DFT results

| formula | space group | case | method | density of states within about 0.4 eV of the Fermi level [states/eV per atom] |
|---|---|---|---|---|
| InAu3Pd | C2/c | - | DFT (r2SCAN) | 0.277 |
| Mo2SrSi2C | P4/mmm | oxygen on the carbon site, 1 in 4 | hybrid DFT (HSE06) | 0.332 |
| IrZr3 | Pm-3n | - | rSCAN | 1.154 |
| orthorhombic NiGe | Pnma | - | DFT (LDA) | 0.326 |